First-principles data

1. asymmetric 27.8° grain boundary (2 -8 7)/(-10 4 1) (Σ13) in bcc W: DFT (r2SCAN) interface excess volume per area 0.26 angstrom, minimum W-W internuclear distance 2.48 angstrom
2. non-symmetric 56° grain boundary on (1 0 2)_1/(-4 3 -2)_2 in NiSi of the MnP type: DFT (r2SCAN) (remark: a lower structure may exist) interface excess volume per area 0.15 angstrom, minimum Si-Si internuclear distance 2.47 angstrom, nearest-neighbor Si-Ni distance (shortest) 2.18 angstrom, minimum Ni-Ni internuclear distance 2.33 angstrom
3. (3 1 0) APB (R = 1/2[1 -1 1]) in CsCl-type ScAl: DFT (r2SCAN) (remark: without spin, though a magnetic state lies lower) interface excess volume per area 0.34 angstrom, minimum Al-Al internuclear distance 2.75 angstrom, nearest-neighbor Al-Sc distance (shortest) 2.86 angstrom, minimum Sc-Sc internuclear distance 3.16 angstrom
4. asymmetric 50.1° grain boundary (2 -3 0)/(-2 8 -7) (Σ39) in CsCl-type IrAl: DFT (r2SCAN) interface excess volume per area 0.48 angstrom, minimum Al-Al internuclear distance 2.45 angstrom, nearest-neighbor Al-Ir distance (shortest) 2.34 angstrom, minimum Ir-Ir internuclear distance 2.67 angstrom
5. asymmetric 46.4° grain boundary (12 -11 5)/(16 -3 -5) (Σ29) in CsCl-type RhAl: DFT (r2SCAN) interface excess volume per area 0.41 angstrom, minimum Al-Al internuclear distance 2.60 angstrom, nearest-neighbor Al-Rh distance (shortest) 2.36 angstrom, minimum Rh-Rh internuclear distance 2.67 angstrom
6. aluminum-rich antiphase boundary in CsCl-type RuAl lying on (1 1 1) with a phase shift of 1/2[1 -1 1]: DFT (r2SCAN) excess volume per area (against the perfect crystal with as many atoms) 0.24 Å, minimum Al-Al internuclear distance 2.69 angstrom, nearest-neighbor Al-Ru distance (shortest) 2.52 angstrom, minimum Ru-Ru internuclear distance 2.59 angstrom
7. non-symmetric (9 2 -1)/(-4 3 -19) boundary between C11b MoSi₂ crystallites misoriented by 88°: DFT (r2SCAN) interface excess volume per area 0.34 angstrom, minimum Si-Si internuclear distance 2.31 angstrom, nearest-neighbor Si-Mo distance (shortest) 2.27 angstrom, minimum Mo-Mo internuclear distance 2.90 angstrom
8. asymmetric 35.4° grain boundary (1 -4 1)/(-11 -4 5) (Σ27) in L12 Al3Li: DFT (r2SCAN) interface excess volume per area 0.41 angstrom, minimum Li-Li internuclear distance 2.61 angstrom, nearest-neighbor Li-Al distance (shortest) 2.51 angstrom, minimum Al-Al internuclear distance 2.54 angstrom
9. asymmetric 54.0° grain boundary (-2 -11 8)/(-4 -1 2) (Σ63) in fcc Rh: DFT (r2SCAN) interface excess volume per area 0.28 angstrom, minimum Rh-Rh internuclear distance 2.41 angstrom
10. antiphase boundary on (0 1 1) with displacement vector 1/2[1 0 0] in fluorite CoSi2: DFT (r2SCAN) interface excess volume per area 0.02 angstrom, minimum Si-Si internuclear distance 2.56 angstrom, nearest-neighbor Si-Co distance (shortest) 2.22 angstrom, minimum Co-Co internuclear distance 2.55 angstrom
11. asymmetric 31° (-5 -3 4)/(-3 2 1) GB in θ-phase CuAl₂: DFT (r2SCAN) interface excess volume per area 0.05 angstrom, minimum Al-Al internuclear distance 2.62 angstrom, nearest-neighbor Al-Cu distance (shortest) 2.34 angstrom, minimum Cu-Cu internuclear distance 2.35 angstrom
12. Au-rich antiphase boundary on (1 1 1) with displacement vector 1/2[1 0 0] in fluorite AuAl2: DFT (r2SCAN) excess volume per area (against the perfect crystal with as many atoms) -0.29 Å, minimum Al-Al internuclear distance 2.98 angstrom, nearest-neighbor Al-Au distance (shortest) 2.55 angstrom, minimum Au-Au internuclear distance 3.26 angstrom
13. non-symmetric 56° grain boundary on (5 -1 2)_1/(2 -1 -1)_2 in TiSi of the FeB type: DFT (r2SCAN) (remark: a lower structure may exist) interface excess volume per area 0.22 angstrom, minimum Si-Si internuclear distance 2.25 angstrom, nearest-neighbor Si-Ti distance (shortest) 2.40 angstrom, minimum Ti-Ti internuclear distance 2.83 angstrom
14. non-symmetric (-3 0 -1)/(5 -3 4) boundary between C11b WSi₂ crystallites misoriented by 45°: DFT (r2SCAN) interface excess volume per area 0.37 angstrom, minimum Si-Si internuclear distance 2.28 angstrom, nearest-neighbor Si-W distance (shortest) 2.35 angstrom, minimum W-W internuclear distance 3.01 angstrom
15. the asymmetric 24.2° tilt grain boundary about [0001], (8 -9 1 0)/(2 -1 -1 0) in hcp Ru: DFT (r2SCAN) interface excess volume per area 0.34 angstrom, minimum Ru-Ru internuclear distance 2.21 angstrom
16. the asymmetric 51.7° grain boundary (6 -8 5)/(2 0 -1) (Σ25) in CsCl-type NiAl: DFT (r2SCAN) (remark: may depend on the cell's size) interface excess volume per area 0.27 angstrom, minimum Al-Al internuclear distance 2.57 angstrom, nearest-neighbor Al-Ni distance (shortest) 2.28 angstrom, minimum Ni-Ni internuclear distance 2.38 angstrom